formula  space group  case  theory  substitution energy [eV]
GaAlNP  R3m  Zn-for-Al substitution (Zn$_\text{Al}$), 1 out of 7  PBE  1.55
nonacobalt octasulfide  I4/mmm  Ni-for-Co substitution (Ni$_\text{Co}$) (6-fold site), 1 out of 18  r2SCAN  0.23